DFT results

| Compound | Space group | Method | Result |
|---|---|---|---|
| PaC2 | I4/mmm | DFT (r2SCAN) | reflectivity (450 nm) 32 %; reflectivity (550 nm) 39 %; reflectivity (633 nm) 42 %; reflectivity (650 nm) 42 % |
| V4Ni5Rh4 | I4/m | DFT (r2SCAN) | n(V 3d) per atom summed over filled states 3.8; barycentre of the filled part of the V 3d band referenced to the Fermi energy -2.67 eV; n(Ni 3d) per atom summed over filled states 8.8; barycentre of the filled part of the Ni 3d band referenced to the Fermi energy -2.34 eV; n(Rh 4d) per atom summed over filled states 8.2; barycentre of the filled part of the Rh 4d band referenced to the Fermi energy -3.37 eV |